First-principles data

- tetragonal TiPbO3 [P4mm, tetragonal], Ca atom occupying a Pb lattice site: DD-RSH-CAM only thermodynamically stable charge state 0.00 e
- reactant complex of the gas-phase ligand exchange SiH3N(CH3)2 + Ga(CH3)3 → SiH2(CH3)(N(CH3)2) + GaH(CH3)2, singlet: PW6B95-D3(BJ)//ωB97X-D3(BJ) (remark: not checked against measurements) relative enthalpy ΔH at 298 K (isolated reactants taken as zero) -61.8 kJ/mol
- cubic Ag [Fm-3m, cubic], self-supporting film (orientation (111), thickness 0.71 nm), 3 atomic layers, with 6.9 O atoms/nm² adsorbed in an ordered layer on the top face: RPBE on rescaled r2SCAN geometries (remark: not checked against measurements) E_ads per O atom (vs. ½ O2, negative = exothermic, ZPE excluded) 0.26 eV
- OH-terminated anatase TiO2(001) (4.7 terminal OH nm⁻²), surface O atom (bonded to H and Ti, and to Ti of the adsorbate; donating an H bond to O; 0.3 Å above the adsorbate-free surface's top heavy atom) beside the adsorbed product of the step O-Ti(OtBu)3* + H2O → O-Ti(OH)(OtBu)2* + tBuOH (earlier: Ti(OtBu)4 binds at O-H and loses OtBu as tBuOH), coverage 0.78 per nm²: r2SCAN+rVV10 (remark: the real surface's full reconstruction is left out; the product may have lower forms) O–H bond length 0.98 Å, O–Ti bond length 2.04 Å, surface–adsorbate O–Ti bond length 1.96 Å, donated H-bond length (H···O) 1.89 Å
- CH3 adsorbed on Ru(10-15) precovered with 1.8 (Cp) per nm², 1.69 nm² cell: RPBE//rev-vdW-DF2 (remark: the same calculation in rev-vdW-DF2 missed its lab check on clean surfaces; the clean surface's cell may differ in width) E_ads − E_ads(clean surface), positive if weaker 0.11 eV
- hexagonal La2O3 [P-3m1], N on O's site next to Zr on La's site, charge +3, spin 1/2, on the O site with 4 La at a mean 2.39 Å, about C1 symmetry, nucleus: N with 1 O at 1.36 Å, 1 Zr at 2.25 Å and 3 La at 2.57 to 3.26 Å, part of the defect and with the most spin: HSE06 hybrid DFT N_p↑ − N_p↓ in the atom's PAW sphere 0.438 electrons
- hydroxylated monoclinic HfO2(-111), with 2.3 terminal OH and 2.3 bridging OH per nm², ordered monolayer of the aminosilane C12H29NSi (O-H* + R-SiMe2(NMe2) → O-SiMe2R* + HNMe2, R = octyl), 2.29 molecules per nm², 1 per cell: r2SCAN+rVV10 on rev-vdW-DF2 geometries (remark: not checked against measurements) reaction energy per molecule relative to the uncoated surface and gas-phase molecules (negative = favorable) -1.58 eV
- non-crystalline SiO2 having 1.4 free OH groups per nm² of surface, one impact of a neutral 50 eV Ar atom, incident at 30° from the normal, on a line that passes 1.65 Å from O 0.6 Å below the top and 1.90 Å from Si 1.2 Å below the top, slab at 0 K, depths below the host's highest atom, negative above it: r2SCAN molecular dynamics (remark: one trajectory, not a mean; a learned potential made the glass) potential energy gain after 0.8 fs -0.02 eV, potential energy gain after 5 fs 0.09 eV, potential energy gain after 9.2 fs 0.77 eV, potential energy gain after 13.5 fs 2.82 eV, potential energy gain after 17.8 fs 4.01 eV, potential energy gain after 22.3 fs 3.21 eV
- trigonal Pd2Al3 intermetallic [P-3m1, trigonal], unsupported nanowire of diameter 0.97 nm with its axis along [0001], made, 24 atoms per repeat, as Al14Pd10: RPBE on rescaled r2SCAN geometries (remark: not checked against measurements) energy ΔE above the bulk crystal at T = 0 K with Pd metal as the reservoir for atoms in excess of stoichiometry 0.493 eV atom⁻¹, nominal-area surface energy γ (0 K, excess atoms at the chemical potential of bulk Pd metal) 1.17 J m-2
- diamond-cubic Ge [Fd-3m, cubic], P on a lattice site complexed with Bi on a lattice site, net spin 1 μB at charge +1 and 0 μB at charge 0: HSE06 hybrid DFT (remark: one charge is never the lowest (negative U); it has rearranged away from the named sites; one vibration describes it poorly; such values missed their lab check) effective vibrational quantum ħΩ at charge +1 along the generalized coordinate Q between charge states +1 and 0 15 meV, effective vibrational quantum ħΩ at charge 0 along the generalized coordinate Q between charge states +1 and 0 15 meV
- a 6-atom Bi cluster on bare GaAs(110), lowest form found, unreacted with the surface: r2SCAN+rVV10 (remark: this method missed its lab check) energy gain per atom on clustering of isolated adatoms (positive if clustering is favorable) 0.82 eV, detachment energy of one atom to an isolated adatom 1.30 eV, mean adsorption energy per atom relative to free atoms (positive = exothermic) 2.59 eV, splitting energy into 4-atom + 2-atom adsorbed clusters 1.09 eV, splitting energy into 3-atom + 3-atom adsorbed clusters 1.80 eV
- dissociative step Si2Cl6* → 2 SiCl3* on the Si-terminated NiSi2(111) slab precovered to 15.6 Ni nm⁻², 1.15 nm² cell: rev-vdW-DF2 (remark: not checked against measurements) surface reaction energy ΔE, each adsorbate in its own cell -2.47 eV
- F interstitial in amorphous InGaZnO4 (cooling rate 270 K/ps), mean over sites: HISS (remark: a learned potential made the glass; not checked against measurements; a lower hop is often missed; one hop doesn't show how mobile it is) smallest single-hop migration energy barrier for F at charge -1 0.99 eV
- amorphous multicomponent oxide with In, Ga and Zn cations in a mole ratio of 2:1:3, Zn atom (bonded to 5 O at 1.92 to 2.40 Å), defect-free, quenched sample 6: HSE06 on r2SCAN geometries (remark: such values missed their lab check; a learned potential made the glass; the sign means little, as η is near 1) zinc-67 quadrupolar coupling C_Q -22.5 MHz
- reaction Al(N(CH3)2)(hfac)* → Al(N(CH3)2)* + hfac* on Al/Cu-terminated θ-CuAl2(101), hfac: hexafluoroacetylacetonate: optB88-vdW//rev-vdW-DF2 (remark: this method puts whole depositions too far uphill; the surface itself rearranges) surface reaction energy ΔE, each adsorbate in its own cell 1.18 eV
- an extra Rh atom in amorphous Zr2Al2O7, charge +2, mean over cells' lowest sites: r2SCAN meta-GGA (remark: this method missed its lab check; a learned potential made the glass) d_NN of Rh 2.00 Å